r2SCAN gives orthorhombic Ca2Pd4Zn5 [Fmmm, No. 69] an electric field gradient Vzz at Ca of 4.47 ×10²¹ V/m², an EFG asymmetry (Ca) of 0.03, a magnitude of CQ(Ca) of 4.41 MHz, a max. NQR freq. (Ca) of 0.945 MHz, an electric field gradient Vzz at Pd of 1.51 ×10²¹ V/m² and an EFG asymmetry (Pd) of 0.80.